We ran DFT-r2SCAN on Al4N3As (Pmm2, no. 25) (remark: doubtful: it includes the strain energy of another functional's geometry) and found that its formation energy is -1.07 eV per atom.
When PbCaSb4O12 (P-31m, no. 162) is calculated with DFT-PBEsol, the a-axis length is 5.284 Å, the c is 10.39 Å, the mass density is 6.124 g/cm³, the average nearest-neighbor distance ⟨d_NN⟩ is 2.051 Å, the shortest Ca–neighbor distance in the first coordination shell is 2.397 Å and the maximum distance from Ca to its first-shell neighbors is 2.397 Å.
When VPtS2Se2 (Pm, no. 6) is calculated with PBE+D3(BJ), the highest spin magnetic moment among all atomic sites is 1.054 μ_B.
When NaCsGeF6 (F-43m, no. 216) is calculated with GW (G₀W₀@PBEsol), the calculated min. direct gap is 10.34 eV.
When In2AlN3 (Cmc21, no. 36) (P = 10 GPa) is calculated with DFT-PBE, the maximum distance from In to its first-shell neighbors is 2.165 Å and the volumetric strain is -5.918 %.
We ran DFT-r2SCAN on FeMn3Zn4 (P4/mmm, no. 123) and found that its net magnetic moment μ is 1.53 μ_B/atom.
When CuPt-ordered InGaAs2 is calculated with MACE-MPA-0 (machine-learned potential), the mean atomic volume is 26.8 Å3/atom.
We ran EDIP (force field) on 2H-carborundum (P63mc, no. 186) (wurtzite starting geometry) and found that its energy per atom referenced to form 1 in space group P63mc is 0.00 meV atom⁻¹.